Crystal & Symmetry & Case & Method & Volume [Å³/atom] \\
\hline
InGaS$_3$ & R3m, #160 & - & r²SCAN+D3(BJ) & 21 \\
Cu$_2$HfSSe$_2$ & C2/m, #12 & uniaxial [010] strain of -1.2% & MACE-MPA-0 (machine-learned potential) & 21 \\